First-principles data

| formula | symmetry | case | method | remark | result |
|---|---|---|---|---|---|
| CoOs3Ga | Cm | - | optPBE-vdW | - | D(E) averaged from about 0.4 eV below to about 0.4 eV above EF 1.088 states/eV per atom; excess enthalpy over a mechanical mixture of I4/m Os4Ga and I4/m Co4Ga -6.816 meV/atom |
| Mg3InO | Pm-3m | - | r2SCAN meta-GGA | - | D(E) averaged from about 0.4 eV below to about 0.4 eV above EF 0.285 states/eV per atom; Hill shear modulus 37.29 GPa; polycrystalline Young's modulus (Hill) 95.74 GPa; elastic stiffness c11 95.87 GPa; elastic stiffness c12 62.76 GPa; elastic stiffness c44 63.63 GPa |
| SrCaZn2Sn2 | C2/m | - | DFT (PBEsol) | - | D(E) averaged from about 0.4 eV below to about 0.4 eV above EF 0.259 states/eV per atom |
| In5N2PAs2 | Cm, no. 8 | Sb_As defect, 1 in every 6 substituted | HSE06 hybrid DFT | - | D(E) averaged from about 0.4 eV below to about 0.4 eV above EF 0.026 states/eV per atom |
| NiAs-type aluminium arsenide | - | N_As defect, 1 in every 24 substituted | OFR2 | - | D(E) averaged from about 0.4 eV below to about 0.4 eV above EF 0.222 states/eV per atom |
| AgIn2 | Fm-3m, no. 225 | neutral O_i defect, simulation box of 24 atoms | r2SCAN meta-GGA | - | D(E) averaged from about 0.4 eV below to about 0.4 eV above EF 0.330 states/eV per atom |
| D03 Fe3Ga | - | Hg_Ga defect, 12.5% Hg doping | DFT (PBEsol) | doubtful: the average over energy may be far from the value at the Fermi level itself, and can even change the other way | D(E) averaged from about 0.4 eV below to about 0.4 eV above EF 0.992 states/eV per atom; electron spin polarization in an energy window around EF -29.05 % |
| Ti2MnPt2PdAl2 | P-4m2, no. 115 | - | rev-vdW-DF2 | - | D(E) averaged from about 0.4 eV below to about 0.4 eV above EF 0.531 states/eV per atom |
| Cu3SbSe4 | I-42m, no. 121 | - | vdW-DF-cx | - | D(E) averaged from about 0.4 eV below to about 0.4 eV above EF 0.379 states/eV per atom |
| ordered CaHf0.5Zr0.5Sb2 | P2/m, no. 10 | - | v2-sregTM | - | D(E) averaged from about 0.4 eV below to about 0.4 eV above EF 0.250 states/eV per atom |
| URhGa5 | P4/mmm, no. 123 | Ta_U defect, 1 in every 4 substituted | DFT (PBEsol) | doubtful | D(E) averaged from about 0.4 eV below to about 0.4 eV above EF 0.698 states/eV per atom; electron spin polarization in an energy window around EF 1.75 %; total spin moment per cell 2.32 μ_B; maximum local spin moment 1.651 μ_B |
| CaZn2Al2 | P4/nmm, no. 129 | - | optB88-vdW | - | D(E) averaged from about 0.4 eV below to about 0.4 eV above EF 0.347 states/eV per atom |